restructured variant of non-crystalline Si$_3$N$_4$ carrying both NH and F, one impact of a neutral 25 eV He atom, incident along the normal, on a line that passes 1.77 Å from H 0.7 Å above the top and 1.30 Å from N at the top, slab at 0 K, at the moment of the greatest force on the projectile by PBEsol on r2SCAN geometries (remark: not checked against measurements; one trajectory, not a mean; a learned potential made the glass) => potential energy referenced to the undisturbed surface and a distant projectile 13.52 eV